Computed values

AgAlTe2 [I-42d], +0.75% biaxial strain in the (001) plane
functional: DFT (PBE)
directional harmonic mean hole mass ⟨1/m_h*⟩⁻¹: 0.246 m₀
strain energy E_s: 0.496 meV/atom
average in-plane stress (σ_xx + σ_yy)/2 (tensile > 0): 0.336 GPa

Na2NbBiO6 [R3]
functional: DFT-LDA
remark: doubtful
directional harmonic mean hole mass ⟨1/m_h*⟩⁻¹: 2.959 m₀

anti-CdCl2-type Cs2O, (0001) in-plane biaxial strain of -1.2%
functional: MS2
directional harmonic mean hole mass ⟨1/m_h*⟩⁻¹: 2.589 m₀
strain energy E_s: 0.924 meV/atom
average in-plane stress (σ_xx + σ_yy)/2 (tensile > 0): -0.340 GPa

Ga3Al2P4As [Cm], [001] axis strained uniaxially by +1%
functional: GLLB-SC
directional harmonic mean hole mass ⟨1/m_h*⟩⁻¹: 0.297 m₀

InNbO4 [P-4m2], at 2 GPa
functional: DFT (PBEsol)
directional harmonic mean hole mass ⟨1/m_h*⟩⁻¹: 1.514 m₀

Ba3ZrTi2O9 [P4/mmm], [100], [001] shear strain component = +4.5%
functional: DFT (PBEsol)
remark: doubtful
directional harmonic mean hole mass ⟨1/m_h*⟩⁻¹: 1.252 m₀

Cs2PbGeI6 [Fm-3m], +1% biaxial strain in the (001) plane
functional: vdW-DF-cx
directional harmonic mean hole mass ⟨1/m_h*⟩⁻¹: 0.073 m₀

MgLa4HgSe8 [I-4]
functional: PBE+D3(BJ)
directional harmonic mean hole mass ⟨1/m_h*⟩⁻¹: 0.647 m₀

Y2Ti2O5Se2 [I4/mmm], P = 4 GPa
functional: DFT (r2SCAN)
directional harmonic mean hole mass ⟨1/m_h*⟩⁻¹: 0.558 m₀

CuNbO3 [R-3c], [11-20] axis strained uniaxially by -3%
functional: DFT (PBE)
remark: doubtful: the gap is so narrow that the bands may be inverted
directional harmonic mean hole mass ⟨1/m_h*⟩⁻¹: 1.986 m₀

Cs4InNbBr12 [R-3m], +1.6% uniaxial strain along [11-20]
functional: DFT (PBEsol)
remark: doubtful
directional harmonic mean hole mass ⟨1/m_h*⟩⁻¹: 2.228 m₀

zinc-blende AlAs, (110) in-plane biaxial strain of -0.8%
functional: DFT (PBE)
directional harmonic mean hole mass ⟨1/m_h*⟩⁻¹: 0.230 m₀
strain energy E_s: 1.421 meV/atom
average in-plane stress (σ_xx + σ_yy)/2 (tensile > 0): -1.162 GPa